Simulation summary

In experiments on Fe2B (I4/mcm), the formation enthalpy is -71.13 kJ/mol (298 K). r2SCAN+D4 predicts that CuAl2-type Fe2B has a formation energy of -0.27 eV/atom.
When Ni2NbSn (Fm-3m) is measured, the Debye temperature is 206 K (Heusler). revPBE+D3 gives Heusler Ni2NbSn a longitudinal speed of sound of 5.14 km/s, a transverse speed of sound of 2.20 km/s and a Debye temperature of 292 K.